Computed values

* BaZrWO6 (space group P-31c): r²SCAN shear modulus 36.2 GPa, Young's modulus 96.0 GPa, Poisson ratio 0.33, density 5.90 g/cm³, hydrostatic bulk modulus 79.0 GPa, universal anisotropy index 1.8
* La5SrSe8 (space group #82): r2SCAN+rVV10 plasma frequency 1.41 eV, rms Fermi velocity 1.76 ×10⁵ m/s, resistivity times mean free path 45.6 ×10⁻¹⁶ Ω m², lowest plasma frequency 1.35 eV, highest plasma frequency 1.51 eV, resistivity times mean free path along best axis 41.9 ×10⁻¹⁶ Ω m²
* Sr2Au (space group Pnnm): r²SCAN nearest neighbours (Sr–Au) 3.12 Å
* LuSb2O4Cl (space group P4/mmm): r2SCAN+SOC valence spin splitting 0.00 meV, valence spin splitting coefficient α 0.00 eV Å, conduction spin splitting 0.00 meV, conduction spin splitting coefficient α 0.00 eV Å
* KErO2 (space group R-3m): r²SCAN electron density of states mass 1.5 m_e, effective density of conduction states at 300 K 4.5e+19 per cm³, distance to the next conduction band 2.62 eV, hole mass 1.9 m_e, hole density of states mass 4.0 m_e, effective density of valence states at 300 K 2e+20 per cm³
* AlY2LiO (space group #123): r²SCAN nearest neighbours (Li–O) 2.05 Å, nearest neighbours (Y–O) 2.38 Å, nearest neighbours (Y–Al) 3.14 Å
* LaRuAl5 (space group P4/mmm): r²SCAN electrons per atom (filled shells, La 5d) 2.8, band centre from the Fermi level (filled shells, La 5d) -2.24 eV, electrons per atom (filled shells, La 4f) 0.1, band centre from the Fermi level (filled shells, La 4f) -1.45 eV, electrons per atom (filled shells, Ru 4d) 7.7, band centre from the Fermi level (filled shells, Ru 4d) -2.38 eV
* Ni7Lu3B2 (space group #194): r²SCAN resistivity times mean free path along worst axis 24.1 ×10⁻¹⁶ Ω m²
* BiSb4S8 (space group #216): r2SCAN+rVV10 reflectance (450 nm) 41 %, reflectance (550 nm) 40 %, reflectance (633 nm) 36 %, reflectance (650 nm) 35 %
* ScKGeTe3 (space group #11): r2SCAN+rVV10 electron mass (along b) 0.14 m_e, electron mass (along a) 1.4 m_e, electron mass (normal to the ab plane) 6.2 m_e
* WTbBa2O6 (space group #12): r2SCAN+U (remark: 4f levels left out) energy above hull 0.0 meV/atom, density 7.87 g/cm³, net moment without 4f moments 0.00 μB per formula unit
* GaLi4 (space group #166): r²SCAN states at the Fermi level per eV per atom of its element (Ga 4s) 0.035, states at the Fermi level per eV per atom of its element (Ga 4p) 1.10